Simulation summary

formula & space group & case & method & remark & energy difference ΔE with respect to the C2/c ordered configuration [meV per atom] \\
\hline
NaSbTe2 & Fdd2 & - & PET-OMat-S (machine-learned potential) & doubtful: the cells may differ in a second way, such as a distortion that only some of them made, so their differences needn't come from the stated change & 5.679 \\
Pb3SSe2 & C2/m & C2/m ordering & GGA-PBEsol & - & -1.302 \\
cesium rubidium oxide (CsRbO2) & Aem2 & C2 chemical order, 50% hetero-pairs & SevenNet-l3i5 (machine-learned potential) & - & 1.467 \\
intermetallic Pd4AgAu2 & C2/m & - & SCAN+rVV10 & doubtful: it includes the strain energy of another functional's geometry & -0.091 \\
aluminum tantalum carbide (Al2TaC2) & Imm2 & - & HSE12s & doubtful: it includes the strain energy of another functional's geometry & 17.66 \\
LuInCl6 & C2 & - & rev-vdW-DF2 & - & 7.445 \\